First-principles data

Within r2SCAN meta-GGA, a substitutional hafnium impurity at the titanium site (Hf_Ti) (next to 4 Co, 1 Ir and 9 Ti) in Ti₄IrCo [P4/mmm] (1/16 substitution) is found to have a density of states within about 0.4 eV of the Fermi energy of 0.700 states/eV per atom, an electron spin polarization in an energy window around E_F of 3.45 %, a net magnetic moment of the simulation cell (spin only) of 2.356 Bohr magnetons and a highest spin moment of any atom of 1.240 Bohr magnetons. Fe substituting for Ir in half-Heusler ZrIrAs [F-43m] (1 in 8) was studied in DSH, where its calculated largest eigenvalue gap in the neighborhood of the Fermi level equals 0.314 eV, its calculated highest occupied to lowest unoccupied eigenvalue gap equals 0.000 eV, its net magnetic moment of the simulation cell (spin only) equals 1 Bohr magnetons and its highest spin moment of any atom equals 2.898 Bohr magnetons. Li₂TlCl₃ [Immm] was studied in DFT (PBEsol), where its volume equals 22 Å3/atom. Within r2SCAN meta-GGA, a neutral silicon vacancy (V_Si) (site 2 of 3) in La₂Pt₃GaSi₄ [P-4m2] (30-atom host supercell, chemical potentials taken from the elemental phases) is found to have a formation energy of 1.8 eV.